1. SrCa₅Ge₂O₂ (I4/mmm, tetragonal): HSE06 hybrid DFT cell volume per atom 21.8 Å³ per atom
2. SrPbN2 (I-42d): PET-OMat-S+D3(BJ) (machine-learned potential) min. optical phonon freq. at Γ (imag. as negative) 121.4 cm^-1
3. Gd₃ScO (Pm3̄m, cubic), at a pressure of 6 GPa: WC (remark: not the ground state) average DOS within approximately ±0.2 eV of the Fermi level 0.875 states/eV per atom, spin polarization ratio near the Fermi energy -27.22 %, largest atomic spin magnetic moment 6.970 μ_B
4. Ba₃Cd₃SbAs₂H₃ (R3, rhombohedral): r2SCAN meta-GGA static dielectric constant 17.7